Simulation summary

HgAuAgP2 (space group Cmcm, no. 63) | DFT-HSE06 | calculated band gap: 0.00 eV
PdICl (space group Pc, no. 7) | DFT-HSE06 | calculated band gap: 1.59 eV
FeRuO4 (space group P2/c) | DFT-r2SCAN | calculated band gap: 0.00 eV
Mg4BaSiAs2 (space group R-3m, no. 166) | DFT-HSE06 | calculated band gap: 0.97 eV
AgKO (space group I4/mmm, no. 139) | r2SCANh | calculated band gap: 2.69 eV
aluminum orthotantalate (AlTaO4) (space group Cmmm, no. 65) | DFT-r2SCAN | calculated band gap: 2.41 eV
FeCoBi2O6 (space group P4mm, no. 99) | r2SCANh | calculated band gap: 2.73 eV
LiNbO3-type zinc metagermanate | DFT-HSE06 | calculated band gap: 3.72 eV
HgCu2S2 (space group Amm2, no. 38) | DFT-HSE06 | calculated band gap: 1.53 eV
K4WO4Te (space group Pm) | r2SCAN+rVV10 | calculated band gap: 2.57 eV
CaZrMoO6 (space group P21212) | DFT-PBE | calculated band gap: 2.96 eV
ordered CsSr0.5Ca0.5Bi (space group P-4m2, no. 115) | DFT-HSE06 | calculated band gap: 1.56 eV
LiClO4·H2O (space group P1, no. 1) | DFT-HSE06 | calculated band gap: 7.97 eV
FrCs2AgAt4 (space group Cm) | r2SCAN+rVV10 | calculated band gap: 2.67 eV
V2FeO6 (space group C2/c, no. 15) | r2SCAN+U | calculated band gap: 1.30 eV
TaBaRbO4 (space group P21/m, no. 11) | DFT-HSE06 | calculated band gap: 5.09 eV
Sr2SO4F2 (space group C2, no. 5) | DFT-HSE06 | calculated band gap: 7.14 eV
AgRb3Te2 (space group R-3c, no. 167) | DFT-HSE06 | calculated band gap: 2.71 eV
AuMgCsSe2 (space group Cmme, no. 67) | HSEsol | calculated band gap: 2.90 eV
Mn4KAsSe3 (space group Cmcm, no. 63) | DFT-r2SCAN | calculated band gap: 1.55 eV
Zr2MnNaF11 (space group C2/m, no. 12) | DFT-PBE | calculated band gap: 2.94 eV
TiMnCo2Sb2 (space group I-42d) | DFT-PBE | calculated band gap: 0.00 eV
ScMgAgF6 (space group Imma, no. 74) | DFT-HSE06 | calculated band gap: 5.14 eV
Al3MgY2 (space group R-3m, no. 166) | DFT-PBEsol | calculated band gap: 0.00 eV